First-principles data

formula & symmetry & functional & D_calc [g cm⁻³] & average nearest-neighbor distance [angstrom] & unit-cell parameter a [angstrom] & c-axis lattice parameter [angstrom] & Pb-site bond length averaged over the 4 nearest neighbours [angstrom] \\
\hline
Pb6SSe2Te3 & P3m1 & DFT-PBEsol & 6.457 & 2.908 & 4.266 & 29.64 & 3.031 \\